Simulation summary

Ca8Mg2Sn (Immm); DFT (r2SCAN); mean Bader basin volume (Ca) 21.3 Å³; mean Bader basin volume (Mg) 76.4 Å³; mean Bader basin volume (Sn) 70.5 Å³
TaNb$_{12}$Pd$_{3}$ (Pmmm); DFT (r2SCAN); mean Bader basin volume (Ta) 20.0 Å³; mean Bader basin volume (Nb) 16.6 Å³; mean Bader basin volume (Pd) 21.0 Å³
CaCo$_{5}$P$_{3}$ (Cmcm); DFT (r2SCAN); mean Bader basin volume (Ca) 12.7 Å³; mean Bader basin volume (Co) 11.0 Å³; mean Bader basin volume (P) 15.4 Å³
WCr$_{2}$Al (Imm2); DFT (r2SCAN); mean Bader basin volume (W) 20.8 Å³; mean Bader basin volume (Cr) 12.7 Å³; mean Bader basin volume (Al) 9.1 Å³
Pd$_{6}$CuAs (I4/mmm); DFT (r2SCAN); mean Bader basin volume (Pd) 15.3 Å³; mean Bader basin volume (Cu) 10.3 Å³; mean Bader basin volume (As) 13.8 Å³
TiMn$_{3}$Rh$_{4}$ (P4/mmm); DFT (r2SCAN); mean Bader basin volume (Ti) 8.9 Å³; mean Bader basin volume (Mn) 10.7 Å³; mean Bader basin volume (Rh) 18.2 Å³
KCuRhF$_{6}$ (Imma); r²SCAN+U; mean Bader basin volume (K) 22.4 Å³; mean Bader basin volume (Cu) 8.7 Å³; mean Bader basin volume (Rh) 12.1 Å³; mean Bader basin volume (F) 14.3 Å³
Ca$_{2}$CuP (P2$_{1}$/m); DFT (r2SCAN); mean Bader basin volume (Ca) 14.8 Å³; mean Bader basin volume (Cu) 26.8 Å³; mean Bader basin volume (P) 32.5 Å³
BaGeN$_{2}$ (I$\bar{4}$2d); DFT (r2SCAN); mean Bader basin volume (Ba) 22.7 Å³; mean Bader basin volume (Ge) 9.4 Å³; mean Bader basin volume (N) 15.5 Å³
MnRuAl$_{12}$ (Amm2); DFT (r2SCAN); mean Bader basin volume (Mn) 29.2 Å³; mean Bader basin volume (Ru) 38.0 Å³; mean Bader basin volume (Al) 12.2 Å³
Y6Ru5Cu (Immm); DFT (r2SCAN); mean Bader basin volume (Y) 14.7 Å³; mean Bader basin volume (Ru) 25.5 Å³; mean Bader basin volume (Cu) 21.1 Å³
Pu2Se3 (Pnma); r²SCAN+rVV10; mean Bader basin volume (Pu) 21.0 Å³; mean Bader basin volume (Se) 28.7 Å³